Computed values

[DFT (r2SCAN)] Ga8SbAs7 (F-43m): mean force-constant self-term for Ga = 148 N/m, mean force-constant self-term for Sb = 195 N/m, mean force-constant self-term for As = 173 N/m
[r2SCAN+U] Fe2In2O7 (#227): mean force-constant self-term for Fe = 308 N/m, mean force-constant self-term for In = 175 N/m, mean force-constant self-term for O = 154 N/m
[DFT (r2SCAN)] CsLiN2H4S2O6 (P-1): mean force-constant self-term for Cs = 29 N/m, mean force-constant self-term for Li = 71 N/m, mean force-constant self-term for N = 708 N/m, mean force-constant self-term for H = 261 N/m, mean force-constant self-term for S = 1244 N/m, mean force-constant self-term for O = 377 N/m
[DFT (r2SCAN)] CsZr2(AsO4)3 (#167): mean force-constant self-term for Cs = 35 N/m, mean force-constant self-term for Zr = 370 N/m, mean force-constant self-term for As = 808 N/m, mean force-constant self-term for O = 273 N/m
[r2SCAN+rVV10] InTeI (#14): mean force-constant self-term for In = 118 N/m, mean force-constant self-term for Te = 105 N/m, mean force-constant self-term for I = 50 N/m
[DFT (r2SCAN)] SrRh2B2 (#70): mean force-constant self-term for Sr = 90 N/m, mean force-constant self-term for Rh = 252 N/m, mean force-constant self-term for B = 163 N/m
[r2SCAN+rVV10] H2S (#57): mean force-constant self-term for H = 141 N/m, mean force-constant self-term for S = 294 N/m
[DFT (r2SCAN)] MnP-type PdGe (Pnma): mean force-constant self-term for Pd = 118 N/m, mean force-constant self-term for Ge = 124 N/m
[r2SCAN+rVV10] wurtz-stannite Ag2CdSnS4: mean force-constant self-term for Ag = 49 N/m, mean force-constant self-term for Cd = 91 N/m, mean force-constant self-term for Sn = 224 N/m, mean force-constant self-term for S = 129 N/m
[r2SCAN+rVV10] AgCuIn2Se4 (I-4): mean force-constant self-term for Ag = 54 N/m, mean force-constant self-term for Cu = 60 N/m, mean force-constant self-term for In = 134 N/m, mean force-constant self-term for Se = 126 N/m
[DFT (r2SCAN)] CuGa5Se8 (P-42m): mean force-constant self-term for Cu = 64 N/m, mean force-constant self-term for Ga = 149 N/m, mean force-constant self-term for Se = 132 N/m
[DFT (r2SCAN)] Cu2SnS2 (#6): mean force-constant self-term for Cu = 61 N/m, mean force-constant self-term for Sn = 68 N/m, mean force-constant self-term for S = 112 N/m
[r2SCAN+rVV10] CoTeSe2 (#11): mean force-constant self-term for Co = 162 N/m, mean force-constant self-term for Te = 85 N/m, mean force-constant self-term for Se = 124 N/m
[r2SCAN+rVV10] BaCaZnP2 (#36): mean force-constant self-term for Ba = 70 N/m, mean force-constant self-term for Ca = 97 N/m, mean force-constant self-term for Zn = 77 N/m, mean force-constant self-term for P = 106 N/m
[DFT (r2SCAN)] RbPO2F2 (#62): mean force-constant self-term for Rb = 33 N/m, mean force-constant self-term for P = 1103 N/m, mean force-constant self-term for O = 385 N/m, mean force-constant self-term for F = 216 N/m
[DFT (r2SCAN)] stillwellite-type BaBAsO5: mean force-constant self-term for Ba = 99 N/m, mean force-constant self-term for B = 450 N/m, mean force-constant self-term for As = 816 N/m, mean force-constant self-term for O = 306 N/m
[r2SCAN+rVV10] SnTeSe4 (#10): mean force-constant self-term for Sn = 133 N/m, mean force-constant self-term for Te = 118 N/m, mean force-constant self-term for Se = 84 N/m
[r2SCAN+rVV10] Y3Au3Bi4 (#220): mean force-constant self-term for Y = 71 N/m, mean force-constant self-term for Au = 106 N/m, mean force-constant self-term for Bi = 113 N/m
[r2SCAN+U] Sr2CoTaO6 (#225): mean force-constant self-term for Sr = 105 N/m, mean force-constant self-term for Co = 446 N/m, mean force-constant self-term for Ta = 537 N/m, mean force-constant self-term for O = 223 N/m
[r2SCAN+U] NiPtIrO6 (#163): mean force-constant self-term for Ni = 130 N/m, mean force-constant self-term for Pt = 656 N/m, mean force-constant self-term for Ir = 652 N/m, mean force-constant self-term for O = 242 N/m
[r2SCAN+U] ZnMnP2O7 (#14): mean force-constant self-term for Zn = 154 N/m, mean force-constant self-term for Mn = 140 N/m, mean force-constant self-term for P = 1008 N/m, mean force-constant self-term for O = 360 N/m
[DFT (r2SCAN)] ilmenite CdSnO3: mean force-constant self-term for Cd = 135 N/m, mean force-constant self-term for Sn = 410 N/m, mean force-constant self-term for O = 197 N/m
[DFT (r2SCAN)] FeGa2Se4 (#111): mean force-constant self-term for Fe = 121 N/m, mean force-constant self-term for Ga = 149 N/m, mean force-constant self-term for Se = 128 N/m
[DFT (r2SCAN)] Ag2CdSiS4 (#31): mean force-constant self-term for Ag = 46 N/m, mean force-constant self-term for Cd = 86 N/m, mean force-constant self-term for Si = 286 N/m, mean force-constant self-term for S = 150 N/m
[r2SCAN+rVV10] chalcopyrite CdGeAs2: mean force-constant self-term for Cd = 93 N/m, mean force-constant self-term for Ge = 180 N/m, mean force-constant self-term for As = 159 N/m
[DFT (r2SCAN)] BaB4O7 (#62): mean force-constant self-term for Ba = 130 N/m, mean force-constant self-term for B = 486 N/m, mean force-constant self-term for O = 402 N/m
[r2SCAN+U] perovskite NdMnO3: mean force-constant self-term for Nd = 205 N/m, mean force-constant self-term for Mn = 318 N/m, mean force-constant self-term for O = 163 N/m
[DFT (r2SCAN)] CuAl2O4 (#8): mean force-constant self-term for Cu = 182 N/m, mean force-constant self-term for Al = 315 N/m, mean force-constant self-term for O = 251 N/m
[DFT (r2SCAN)] CuGa5O8 (F-43m): mean force-constant self-term for Cu = 78 N/m, mean force-constant self-term for Ga = 273 N/m, mean force-constant self-term for O = 221 N/m
[DFT (r2SCAN)] ilmenite-type ZnGeO3: mean force-constant self-term for Zn = 146 N/m, mean force-constant self-term for Ge = 437 N/m, mean force-constant self-term for O = 253 N/m
[DFT (r2SCAN)] Ni3Cu (#123): mean force-constant self-term for Ni = 163 N/m, mean force-constant self-term for Cu = 146 N/m
[DFT (r2SCAN)] BaDy2O4 (Pnma): mean force-constant self-term for Ba = 121 N/m, mean force-constant self-term for Dy = 230 N/m, mean force-constant self-term for O = 136 N/m